DFT results

[r²SCAN] platinum diselenide, isolated sheet, in the PtS₂ lattice: E_vac − E_CBM = 4.34 eV
[GGA-PBEsol] InSbTe3, sheet (remark: doubtful): E_vac − E_CBM = 4.59 eV
[r²SCAN] Ga₅InTe₅Se, isolated sheet, +2.25% equibiaxial in-plane strain (remark: doubtful): E_vac − E_CBM = 4.15 eV
[LDA] WTeSe, isolated sheet: E_vac − E_CBM = 3.87 eV
[GGA-PBE] TiZrS₂Se₂, isolated sheet, uniaxially strained in-plane by +2%, normal to a shortest lattice vector: E_vac − E_CBM = 5.52 eV
[GGA-PBE] In₂SeS, isolated sheet (remark: doubtful): E_vac − E_CBM = 4.76 eV
[PBE+D3(BJ)] ScGaS₃, isolated sheet: E_vac − E_CBM = 5.60 eV
[rVV10] GeSb₂Se₂Te₂, isolated sheet, uniaxially strained by -0.75% along a shortest lattice vector (remark: doubtful): E_vac − E_CBM = 5.58 eV
[r²SCAN] SnZnCl₆, isolated sheet, in the ZnGeCl₆ lattice: E_vac − E_CBM = 4.49 eV
[GGA-PBEsol] molybdenum diselenide, isolated sheet: E_vac − E_CBM = 3.78 eV
[HSE06+D3(BJ)] CdSiCl₆, isolated sheet: E_vac − E_CBM = 3.40 eV
[GGA-PBEsol] Bi₂MnTe₄, isolated sheet: E_vac − E_CBM = 4.16 eV
[GGA-PBE] Bi2Te3, sheet: E_vac − E_CBM = 4.54 eV
[HSE06@PBE] Si₃C₅, isolated sheet (remark: doubtful): E_vac − E_CBM = 3.80 eV
[GGA-PBE] MoWO₆, isolated sheet, -1% equibiaxial in-plane strain (remark: doubtful): E_vac − E_CBM = 8.54 eV
[GGA-PBEsol] BiCl3, sheet: E_vac − E_CBM = 4.32 eV
[GGA-PBEsol] Ge2S3Se, sheet, on the lattice of Sn2S3Se (remark: doubtful): E_vac − E_CBM = 6.17 eV
[HSE] V2O5, sheet, -1.5% uniaxial strain along a shortest lattice vector: E_vac − E_CBM = 6.20 eV
[LDA] GaTlSSe, isolated sheet (remark: doubtful): E_vac − E_CBM = 5.62 eV
[GGA-PBE] lead(II) oxide, isolated sheet: E_vac − E_CBM = 2.02 eV
[revPBE] GeSb₂SeTe₃, isolated sheet, -1.5% equibiaxial in-plane strain (remark: doubtful): E_vac − E_CBM = 4.34 eV
[vdW-DF-C09] MoSSe, isolated sheet (remark: doubtful): E_vac − E_CBM = 4.02 eV
[WC] ZrS2, sheet, +1.5% uniaxial strain along a shortest lattice vector: E_vac − E_CBM = 5.32 eV
[LDA] GST124, isolated sheet, +4% uniaxial strain along the shortest lattice vector, other dimensions fixed (remark: doubtful): E_vac − E_CBM = 4.90 eV